formula & symmetry & method & remark & formation energy [eV per atom] & observed \\
\hline
Al2SbBi & No. 115 & rSCAN & doubtful: it includes the strain energy of another functional's geometry & -0.16 & - \\
AgIn4AlSe8 & No. 111 & MACE-MPA-0+D3(BJ) (machine-learned potential) & - & -0.54 & - \\
YAgCuSn & No. 216 & PBEsol & - & -0.38 & - \\
V2GaS4 & No. 227 & r2SCAN & not the ground state & -1.13 & - \\
Cs3RbK2Bi2 & No. 156 & PET-MAD-S 1.6 (machine-learned potential) & - & -0.52 & - \\
ZrTiSi & No. 62 & SOGGA & - & -0.86 & - \\
HfSn2Se6 & No. 12 & r²SCAN+D3(BJ) & - & -0.78 & - \\
Au6Mn5 & No. 71 & r2SCAN & not the ground state & -0.25 & - \\
FeNiF6 & No. 148 & PBEsol & - & -1.81 & - \\
Nb2CoNi2Si4 & No. 156 & PET-OMat-S (machine-learned potential) & - & -0.21 & - \\
BaZrN2 & No. 166 & r²SCAN+SOC & - & -1.35 & - \\
NbPd3Pt5 & Imm2 & BLYP & doubtful: it includes the strain energy of another functional's geometry & -0.30 & - \\
Hf3SSe3Te2 & No. 156 & PET-OMAD-S (machine-learned potential) & doubtful: it includes the strain energy of another functional's geometry & -1.20 & - \\
Sr2CuGe & No. 160 & PBEsol & - & -0.37 & - \\
In2O2Te & I4/mmm & HSE06 & - & -0.90 & - \\
PbHg4S3Se2 & No. 12 & LDA & doubtful: it includes the strain energy of another functional's geometry & -0.37 & - \\
CaPdSb & No. 194 & PBEsol & - & -0.86 & - \\
rhodium monosilicide & No. 12 & PET-OMat-S (machine-learned potential) & - & -0.72 & RhSi (P213): formation enthalpy = -122.17 kJ/mol \\
Ba2Mg6PbSi2 & No. 8 & HSE06 & doubtful: it includes the strain energy of another functional's geometry & -0.28 & - \\
Li7Ag2 & No. 162 & r2SCAN & - & -0.07 & - \\
CePt2P2 & I4/mmm & PBEsol & - & -0.90 & - \\
Cu2Ni2TeO6 & No. 12 & PBEsol & - & -0.65 & - \\
Na2PdSe2 & No. 36 & PBEsol & - & -0.80 & - \\
CoPd2AuIn2 & No. 115 & MACE-MPA-0 (machine-learned potential) & - & -0.13 & - \\